Simulation summary

With DFT-r2SCAN, we obtain for SnIrRuMn (#131) an enthalpy of formation of -0.28 eV/atom.
Calculations on Mo3W3Ge2Si10 (#99) with DFT-r2SCAN yield an enthalpy of formation of -0.29 eV/atom.
Calculations on ordered In0.5Al0.5P (#122) with DFT-r2SCAN yield an enthalpy of formation of -0.56 eV/atom.
With r2SCAN+U, we obtain for Cr5FeCa6O24 (#119) an enthalpy of formation of -2.32 eV/atom.